Ga3Al3N3As2P (P31m) by PBEsol+D3(BJ) => mean density of states in a window of roughly ±0.4 eV centred on EF 0.105 states/eV per atom